DFT results

NaLiAl2Se4 [C2221], neutral Al vacancy (site 1 of 2), 32-atom cell
functional: PBEsol
calculated width of the largest electronic gap close to EF: 1.229 eV
calculated gap between the highest occupied and lowest unoccupied levels: 0.000 eV